First-principles data

The point defect Fe_i in α-aluminum trifluoride (R-3c) was studied in HSE06 (remark: the guest may have taken a host atom's site; this charge state isn't settled), where its nearest-neighbor Fe-F distance (charge state +3) equals 1.84 angstrom, its nearest-neighbor Fe-F distance (charge state -1) equals 1.96 angstrom and its nearest-neighbor Fe-F distance (charge state -3) equals 2.09 angstrom.